* triclinic Al6Ca10Si13N30 (P1, triclinic), (011) facet: r2SCAN (remark: may be polar) surface energy 1.64 J m-2
* CuGaAlPN4 (I-4): r2SCAN formation energy from the elements -0.75 eV per atom
* rhombohedral BiAlV3 (R3m, rhombohedral): r2SCAN+rVV10 cell volume per atom 18.4 A^3/atom
* orthorhombic Al3BiO6 (Cmc21, orthorhombic): r2SCAN+rVV10 density 5.49 g cm⁻³, energy above the convex hull of competing phases 24 meV/atom, cohesive energy per atom 5.94 eV per atom
* monoclinic NiSrC (C2/m, monoclinic): r2SCAN (remark: the magnetic order is undecided) max. atomic moment 0.45 μB, magnetisation μ0M 0.02 T, magnitude of the spin polarization at the Fermi level 17 %, energetic preference for ferromagnetism over the lowest-lying alternative ordering 0.0 meV per magnetic atom
* orthorhombic Ge5Te3 (Cmcm, orthorhombic): r2SCAN+rVV10 formation energy from the elements 0.02 eV per atom
* rhombohedral GaSbTe (R-3m, rhombohedral): r2SCAN+rVV10 density 5.52 g cm⁻³, energy above the convex hull of competing phases 33 meV/atom, cohesive energy per atom 3.02 eV per atom, Fermi-level density of states 0.02 per eV per atom
* tetragonal Fe8TmSi4 (I4/mmm, tetragonal): r2SCAN (remark: 4f moments left out) magnetization M 1.45 μ_B/atom
* hexagonal Zn3CuMg (P63/mmc, hexagonal): r2SCAN density 5.57 g cm⁻³, energy above the convex hull of competing phases 158 meV/atom, cohesive energy per atom 2.00 eV per atom, Fermi-level density of states 0.29 per eV per atom
* orthorhombic Cr2VSc2Ge4 (Pnma, orthorhombic): r2SCAN lowest optical phonon frequency at Γ 76 cm^-1, highest zone-centre vibrational wavenumber excluding the longitudinal-optical (LO) shift 285 cm^-1
* monoclinic Al6Cu5LiTe12 (C2, monoclinic): r2SCAN bulk modulus 46 GPa
* marcasite-type manganese diantimonide (Pnnm, orthorhombic): r2SCAN G 31 GPa, elastic modulus 78 GPa